Computed values

Within r2SCAN with HSE06 band edges, a vacant La site in orthorhombic LaYO3 (optimal growth conditions for forming the defect) is found to have a ΔHf (EF = E_VBM + Eg/2) of -1.03 eV.